an isolated pair of neutral Sc and Rb atoms, lowest electronic state found, relative to the separate atoms by scalar-relativistic Hartree-Fock (remark: not checked against measurements) → interaction energy (0.25 Å apart) 8368.1 eV, interaction energy (0.3 Å apart) 5491.2 eV, interaction energy (0.35 Å apart) 3827.4 eV, interaction energy (0.4 Å apart) 2666.3 eV, interaction energy (0.45 Å apart) 1881.7 eV, interaction energy (0.5 Å apart) 1372.5 eV
isolated Mn⁰–Tc⁰ atom pair, most stable electronic state found, E = 0 for the dissociated atoms by scalar-relativistic LDA (remark: not checked against measurements) → interaction energy (1.2 Å apart) 27.56 eV, interaction energy (1.3 Å apart) 12.74 eV, interaction energy (1.4 Å apart) 4.169 eV, interaction energy (1.5 Å apart) -0.506 eV, interaction energy (1.6 Å apart) -2.838 eV, interaction energy (1.8 Å apart) -3.951 eV
isolated Li⁰–Lu⁰ atom pair, most stable electronic state found, E = 0 for the dissociated atoms by scalar-relativistic PBE0 (remark: not checked against measurements) → interaction energy (0.4 Å apart) 670.8 eV, interaction energy (0.45 Å apart) 481.0 eV, interaction energy (0.5 Å apart) 351.2 eV, interaction energy (0.6 Å apart) 198.2 eV, interaction energy (0.7 Å apart) 120.1 eV, interaction energy (0.8 Å apart) 76.39 eV
isolated Ir⁰–Au⁰ atom pair, most stable electronic state found, E = 0 for the dissociated atoms by scalar-relativistic ωB97M-V (remark: not checked against measurements) → interaction energy (1 Å apart) 332.5 eV, interaction energy (1.1 Å apart) 206.8 eV
isolated N⁰–I⁰ atom pair, most stable electronic state found, E = 0 for the dissociated atoms by scalar-relativistic CCSD(T) (remark: not checked against measurements) → interaction energy (1.3 Å apart) 13.94 eV, interaction energy (1.4 Å apart) 7.090 eV, interaction energy (1.5 Å apart) 2.965 eV, interaction energy (1.6 Å apart) 0.558 eV, interaction energy (1.8 Å apart) -1.466 eV, interaction energy (2 Å apart) -1.781 eV
isolated Cu⁰–Re⁰ atom pair, most stable electronic state found, E = 0 for the dissociated atoms by scalar-relativistic CCSD(T) (remark: not checked against measurements) → interaction energy (0.35 Å apart) 7672.8 eV, interaction energy (0.9 Å apart) 250.1 eV
an isolated pair of neutral Na and Cr atoms, lowest electronic state found, relative to the separate atoms by scalar-relativistic r2SCAN (remark: not checked against measurements) → interaction energy (0.45 Å apart) 770.6 eV, interaction energy (0.5 Å apart) 557.0 eV, interaction energy (0.6 Å apart) 313.8 eV, interaction energy (0.7 Å apart) 194.6 eV, interaction energy (0.8 Å apart) 129.3 eV, interaction energy (0.9 Å apart) 86.76 eV
Fe–Fe pair (neutral atoms, isolated), most stable electronic state found, E = 0 for the dissociated atoms by scalar-relativistic r2SCAN (remark: not checked against measurements) → interaction energy (0.6 Å apart) 559.9 eV, interaction energy (0.7 Å apart) 301.4 eV, interaction energy (0.8 Å apart) 171.0 eV, interaction energy (0.9 Å apart) 98.42 eV, interaction energy (1 Å apart) 55.74 eV, interaction energy (1.1 Å apart) 30.90 eV
an isolated pair of neutral F and Na atoms, lowest electronic state found, relative to the separate atoms by scalar-relativistic MP2 (remark: not checked against measurements) → interaction energy (0.1 Å apart) 7567.7 eV, interaction energy (0.15 Å apart) 3916.3 eV, interaction energy (0.2 Å apart) 2367.7 eV, interaction energy (0.25 Å apart) 1549.9 eV, interaction energy (0.3 Å apart) 1047.6 eV, interaction energy (0.35 Å apart) 721.8 eV
an isolated pair of neutral Mg and W atoms, lowest electronic state found, relative to the separate atoms by scalar-relativistic PBE0 (remark: not checked against measurements; lacks spin-orbit coupling, which matters here) → interaction energy (1.5 Å apart) 15.31 eV, interaction energy (1.6 Å apart) 11.15 eV, interaction energy (1.8 Å apart) 5.590 eV, interaction energy (2 Å apart) 2.345 eV, interaction energy (2.2 Å apart) 0.601 eV, interaction energy (2.4 Å apart) -0.265 eV
isolated Ti⁰–Cr⁰ atom pair, most stable electronic state found, E = 0 for the dissociated atoms by scalar-relativistic MP2 (remark: not checked against measurements) → interaction energy (0.25 Å apart) 6177.9 eV, interaction energy (0.3 Å apart) 3976.2 eV, interaction energy (0.35 Å apart) 2657.8 eV, interaction energy (0.4 Å apart) 1851.8 eV, interaction energy (0.45 Å apart) 1341.9 eV, interaction energy (0.5 Å apart) 1000.3 eV
isolated Si⁰–Os⁰ atom pair, most stable electronic state found, E = 0 for the dissociated atoms by scalar-relativistic PBE0 (remark: not checked against measurements; lacks spin-orbit coupling, which matters here) → interaction energy (1.5 Å apart) 8.056 eV, interaction energy (1.6 Å apart) 3.039 eV, interaction energy (1.8 Å apart) -2.319 eV, interaction energy (2 Å apart) -4.122 eV